DFT results

compound	space group	system	functional	remark	result
MoSeTe	P-3m1, #164	isolated sheet, 1 layer	rVV10	doubtful	E<sub>vac</sub> − E<sub>VBM</sub> 4.86 eV
CoCuRh4O8	F-43m	-	PBEsol	-	formation energy per atom -0.74 eV atom⁻¹
C<sub>3</sub>NbTaV	P3m1, #156	neutral C<sub>i</sub>, 24-atom cell	LDA	-	near-Fermi-level density of states (DOS, window half-width ≈ 0.4 eV) 0.411 states/eV per atom
Ga<sub>2</sub>LaNi	Cmmm, #65	-	PBE	-	unit cell dimension a 4.269 Å; cell length b 17.73 Å; lattice parameter c 4.249 Å; ρ<sub>calc</sub> 6.961 g/cm^3; nearest-neighbor distance averaged over all atoms 2.646 Å; smallest interatomic separation 2.428 Å